DFT results

DFT (PBEsol) run on Co on the Ru site at the coincidence interface between RuAl(110) and Ti-terminated TiN(111), area per solute 1.64 nm², supercell with 13:21 surface cells, rotation angle 11.3°, in-plane strains in TiN of 1.7% and -1.2% (remark: not checked against measurements; an idealized interface, with no sites tried inside the TiN) finished: solute binding energy at the most stable site relative to a substitutional site in bulk RuAl, negative if bound = -0.09 eV
r2SCAN meta-GGA run on Σ5 (210)[001] symmetric tilt coincidence-site-lattice boundary in CsCl-type RuAl with Mo occupying the Al site, substitutional at the most compressed Al site, one solute per 1.19 nm² (remark: not checked against measurements) finished: segregation energy relative to a substitutional site in bulk RuAl (negative = favorable segregation) = 1.20 eV
r2SCAN meta-GGA run on P substituting for Ru at the coincidence interface of RuAl(110) with Ti(0001), substituting for Ru 1.0 Å from the interface plane, one solute atom per 1.26 nm², matched at 10:18 surface cells, rotated by 5.3°, Ti strained by -2.2% and -4.2% (remark: not checked against measurements; an idealized interface, with no sites tried inside the Ti) finished: segregation energy relative to a substitutional site in bulk RuAl (negative = favorable segregation) = -0.30 eV
r2SCAN meta-GGA run on Mn substituting for Al at the coincidence interface of RuAl(110) with O-terminated α-quartz SiO2(0001), substituting on the most open Al site, one solute atom per 1.26 nm², matched at 10:6 surface cells, rotated by 0°, SiO2 strained by 1.1% and -1% (remark: not checked against measurements; an idealized interface, with no sites tried inside the SiO2; the partner has distorted; the host has moments that may be an artifact; the interface was relaxed in a higher electronic state) finished: segregation energy relative to a substitutional site in bulk RuAl (negative = favorable segregation) = 0.29 eV